DFT results

Crystal  Space group  Theory  Remark  net magnetic moment μ [μB/atom]
Mg4Rh7Sb6  Im-3m  r²SCAN+rVV10  -  0.00
CaAg3F6  C2/m  r2SCAN  -  0.00
HoCo₂Si₂ (holmium cobalt silicide)  I4/mmm, #139  r2SCAN  4f moments left out  0.00
Ag1 Al1 Mg1 Te4 Zn1  I-4, #82  r²SCAN+rVV10  -  0.00
thallium(I) astatide (TlAt)  Cmcm, #63  HSE06+D3  -  0.00
As2 Ca15 Mg6 S12 Sb4  P3, #143  r²SCAN+rVV10  -  0.00
Cs₅Ge₃ (cesium germanide)  P-4b2, #117  r2SCAN  the magnetic order is undecided  0.02
Co9ReO4(OH)17  P3m1  r²SCAN+U+rVV10  the magnetic order is undecided  0.19
ZrMoCo₂Si₂ (zirconium molybdenum cobalt silicide)  Pmn2₁, #31  r²SCAN+rVV10  -  0.00
PbSn₃O₈ (lead tin oxide)  P-3m1, #164  r²SCAN+rVV10  -  0.00
Ni5 O7 Si1  R3m, #160  r²SCAN+U  -  0.08
Cu2 S3 Si1  P4₂/mnm, #136  r2SCAN  -  0.00